Computed values

elementary step SiH<sub>3</sub>N(CH<sub>3</sub>)<sub>2</sub>* ⟶ N(CH<sub>3</sub>)<sub>2</sub>* + SiH<sub>3</sub>* on TaSi<sub>2</sub>(10-12) (Si termination) precovered with 7.9 CH<sub>3</sub>/nm², surface cell area 1.53 nm²
functional: harmonic transition-state theory on optB88-vdW//rev-vdW-DF2
remark: the same calculation in rev-vdW-DF2 missed its lab check on clean surfaces' barriers; the surface itself rearranges; an adsorbed state may be short-lived; it may split as it lands; the layer has a lower arrangement that the search missed; the saddle has no imaginary mode on a rigid slab; the layer rearranges into a higher form than its reference, and a lower one may exist; may be too fast, as any rise to the separated fragments isn't counted
log₁₀ of the forward rate constant k<sub>f</sub> (s⁻¹) at 200 °C: -7.0
log₁₀ of the forward rate constant k<sub>f</sub> (s⁻¹) at 300 °C: -4.1
log₁₀ of the forward rate constant k<sub>f</sub> (s⁻¹) at 400 °C: -2.1